[LDA] VCrPt6 (P4/mmm, #123): density of states within about 0.4 eV of the Fermi level = 0.966 states/eV per atom, spin polarisation near the Fermi level = 53.23 %, largest spin moment on one atom = 2.850 μB, orbital moment of the most magnetic element = 0.136 μB, energy of mixing from VPt3 and CrPt3 in the Pm-3m structure = -18.82 meV/atom
[HSE06] WAl12 (Im-3, #204), Pb(W) defect, 1 in every 4 substituted (remark: doubtful): substitution energy = 3.6 eV
[SOGGA] YMnNi4 (F-43m, #216): density of states within about 0.4 eV of the Fermi level = 0.840 states/eV per atom, spin polarisation near the Fermi level = -33.10 %, largest spin moment on one atom = 3.791 μB
[r2SCAN] (110)-oriented KSrRhH6 surface (F-43m, #216), 5.4-Å-thick slab: electron affinity = 1.2 eV
[HSE06+D3(BJ)] NbMoS3Se (Pm, #6), free-standing 2D crystal, 4-layer (remark: doubtful): work function = 6.1 eV
[r2SCAN] Cs2NiBrCl5 (I4mm), I substituting for Cl (site 1 of 2), 20% I: lattice constant a = 8.018 Å, lattice constant c = 8.762 Å, mean distance from the doped site to its nearest neighbour = 2.682 Å, change in volume per atom = 3.559 %
[rev-vdW-DF2] (110)-oriented Ta8Ru surface (I4/mmm, #139), 13.8-Å-thick slab: density of states within about 0.2 eV of the Fermi level = 1.049 states/eV per atom
[r2SCAN] KPF6 (potassium hexafluorophosphate) (R-3, #148), (11-20) facet, 3.7-Å-thick slab: surface energy = 0.1 J/m2